{"compound": "Ba2AuBi", "space_group": "Fm-3m", "system": "share: 40", "method": "HSE06 with 40% exact exchange", "band gap by HSE06 with 40% exact exchange [eV]": 0.95}
{"compound": "half-Heusler LuNiSb", "space_group": "F-43m", "system": "share: 40", "method": "HSE06 with 40% exact exchange", "band gap by HSE06 with 40% exact exchange [eV]": 0.44}